Simulation summary

Y solute atom in the Σ9 (221)/[1-10] symmetric tilt GB of face-centred cubic Cu (one solute per 0.77 nm² of boundary area) was studied in r2SCAN (remark: not checked against measurements), where its surface segregation energy from a substitutional site in bulk Cu, solute left at its as-cleaved site (negative if bound) equals -1.63 eV.